At the r²SCAN level, Ca2LaMg5 [I4/mmm] shows a C11 of 68.2 GPa, a C12 of 1.0 GPa, a C13 of 24.2 GPa, a C33 of 44.3 GPa, a C44 of 25.1 GPa and a C66 of 7.2 GPa. According to r²SCAN+rVV10, Ba4InTe5 [I4] has a pressure derivative of the band gap of -26.5 meV/GPa, a computed volumetric deformation potential of the energy gap of 0.81 eV, a computed direct-gap volume deformation potential aV of 0.55 eV, a fractional change in magnetic moment per fractional change in volume of 1.25 and a B of 30.6 GPa. At the r²SCAN level, CaGaAl [P-6m2] shows a Ga 4s orbital occupancy per atom of 1.2, a DOS-weighted average of E − EF over occupied Ga 4s states of -6.85 eV, a Ga 4p orbital occupancy per atom of 2.8, a DOS-weighted average of E − EF over occupied Ga 4p states of -2.41 eV, an Al 3p orbital occupancy per atom of 2.5 and a DOS-weighted average of E − EF over occupied Al 3p states of -2.62 eV. At the r²SCAN level, YCuAuGe2 [I-4m2] shows a CIELAB lightness L* of 74, an a* of 3, a CIELAB b* of -2 and a CIELAB chroma C* of 4. At the r²SCAN level, La2Pd5Cu2 [P4/mmm] shows a product of resistivity and electron mean free path along the least favourable axis of 24.1 ×10⁻¹⁶ Ω m². According to r²SCAN, Pd4SnB [Cmc21] has an ε1 at 633 nm of -5.4 and an imaginary dielectric function ε2(633 nm) of 15. According to r²SCAN, Cu8Ag [I4/mmm] has a CIELAB lightness L* of 86, an a* of 1, a CIELAB b* of 8 and a CIELAB chroma C* of 8. According to r²SCAN, La2FeAgN [P4/mmm] has a La 5d orbital occupancy per atom of 2.1, a DOS-weighted average of E − EF over occupied La 5d states of -2.08 eV, a La 4f orbital occupancy per atom of 0.2, a DOS-weighted average of E − EF over occupied La 4f states of -2.06 eV, a Fe 3d orbital occupancy per atom of 6.5 and a DOS-weighted average of E − EF over occupied Fe 3d states of -2.69 eV. According to r²SCAN, EuYSi4N7 [P63mc] has a VBM offset between the two spin channels of 2.44 eV and a conduction band edge splitting ΔEc between spin channels of 0.12 eV. According to r²SCAN, BaAg10Ga2 [Fmmm] has a reflectivity (450 nm) of 70 %, a reflectivity (550 nm) of 76 %, a reflectivity (633 nm) of 79 % and a reflectivity (650 nm) of 79 %. According to r²SCAN with spin–orbit coupling, BaZrN2 [P4/nmm] has a spin-orbit-induced spin splitting in the valence band of 0.00 meV, a valence-band spin-splitting coefficient α of 0.00 eV Å, a conduction-electron spin splitting of 0.00 meV and a spin-splitting parameter α of the conduction band of 0.00 eV Å. At the r²SCAN+rVV10 level, NaAgOsBr6 [P-31c] shows an electric field gradient Vzz at Br of 39.4 ×10²¹ V/m², a quadrupole asymmetry parameter for bromine of 0.37, a modulus of the bromine nuclear quadrupole coupling e²Qq/h of 294 MHz and a highest NQR transition frequency for Br of 150 MHz. According to r²SCAN, Na5YbTaP4 [Cc] has an electric field gradient Vzz at Ta of -7.79 ×10²¹ V/m², a quadrupole asymmetry parameter for tantalum of 0.56, a modulus of the tantalum nuclear quadrupole coupling e²Qq/h of 597 MHz and a highest NQR transition frequency for Ta of 124 MHz. At the r²SCAN level, Ca2AuN [R3m] shows a computed direct band gap with SOC of 0.90 eV. At the r²SCAN+rVV10 level, FrNpSe2 [P63/mmc] shows a formation energy per atom of -1.8 eV atom⁻¹. According to r²SCAN, ordered Cs0.5Rb0.5HgF4 [I-4] has an energy above the hull (EAH) of 8 meV/atom, a cohesive energy of 2.70 eV atom⁻¹, a ρ_calc of 5.95 g/cc and a DFT+SOC formation energy of -1.926 eV atom⁻¹. According to r²SCAN+rVV10 shifted to the HSE06 gap, TlPdH2F8 [P-1] has an index of refraction at 589 nm for light polarized 48° from the c-axis of 1.67, a refractive index at 589 nm in a direction 40° from the b axis of 1.74 and a principal refractive index at 589 nm (4° from a) of 2.13. According to r²SCAN, TaNbRhPt [Pmmm] has a product of resistivity and electron mean free path along the least favourable axis of 7.64 ×10⁻¹⁶ Ω m². According to r²SCAN, LaPdAuSn [P63mc] has an avg. Im ε_inter for λ from 800 to 2500 nm of 25. According to r²SCAN, La2CoNi3Sb4 [P-4m2] has a 5d-projected local density of states at the Fermi level per eV per lanthanum atom of 0.33, a 4f-projected local density of states at the Fermi level per eV per lanthanum atom of 0.075, a 3d-projected local density of states at the Fermi level per eV per cobalt atom of 0.28, a 3d-projected local density of states at the Fermi level per eV per nickel atom of 0.32, a 5s-projected local density of states at the Fermi level per eV per antimony atom of 0.025 and a 5p-projected local density of states at the Fermi level per eV per antimony atom of 0.20. At the r²SCAN+U level, KCrUO6 [P21/c] shows a computed electronic band gap of 1.9 eV. According to r²SCAN, YPtIn [P-62m] has a 4d-projected local density of states at the Fermi level per eV per yttrium atom of 1.07, a 5d-projected local density of states at the Fermi level per eV per platinum atom of 0.25, a 5s-projected local density of states at the Fermi level per eV per indium atom of 0.026 and a 5p-projected local density of states at the Fermi level per eV per indium atom of 0.85. According to r²SCAN, Ti7Rh4Ir2B8 [Pm] has a dNN(B–B) of 1.78 Å, a shortest Rh–B bond length of 2.22 Å, a shortest Ir–B bond length of 2.23 Å and a shortest Ti–B bond length of 2.34 Å. At the r²SCAN level, HfZr2Pd [P4/mmm] shows a 5d-projected local density of states at the Fermi level per eV per hafnium atom of 0.58, a 4d-projected local density of states at the Fermi level per eV per zirconium atom of 0.99 and a 4d-projected local density of states at the Fermi level per eV per palladium atom of 0.23. At the r²SCAN level, CaZn2Ge2 [P4/nmm] shows a formation energy per atom of -0.4 eV atom⁻¹. At the r²SCAN level, Sc2MnSnC [P4/mmm] shows a volume of 17 Å^3/atom. According to r²SCAN, Ba2PdH2S10O34 [P-1] has a C44 of 10.8 GPa, a C55 of 12.2 GPa, a C66 of 20.4 GPa, a C14 of 6.5 GPa, a C15 of -9.6 GPa and a C16 of -1.8 GPa. At the r²SCAN+U+rVV10 level, CoAlCl6 [C2] shows an electron effective mass m* (in-plane) of 8.6 m₀, an electron DOS effective mass of 11 m₀, a conduction band effective density of states Nc at room temperature of 9.2e+20 per cm³, an energy of the next conduction band above the lowest one of 0.04 eV, an effective mass (holes) of 2.9 m₀ and an in-plane effective mass of holes of 3.5 m₀. At the r²SCAN+rVV10 level, LiCaBi [Pnma] shows an electron effective mass of 0.51 m₀. At the r²SCAN shifted to the HSE06 gap level, Pb2SnO4 [P42/mbc] shows a RI (long-wavelength limit) of 2.17, an optical permittivity ε_opt of 4.72, a 589 nm refractive index of 2.27, an optical birefringence (λ → ∞) of 0.017, a birefringence value (Δn) at λ = 589 nm of 0.016 and an Abbe's number of 15. As measured, Pb2SnO4 (P42/mbc) has a refractive index of 2.29 (lead-tin yellow type I, at 589 nm). At the r²SCAN level, Y2CuAu3Ga4 [P-4m2] shows an ε2^inter(3 eV) of 11 and an ε2^inter(5 eV) of 6.9. According to r²SCAN, TiCoRuGa [F-43m] has a solar absorptivity of the opaque material of 45 %, a luminous transmittance of a 10 nm thick film of 19 % and an avg. Im ε_inter for λ from 800 to 2500 nm of 24.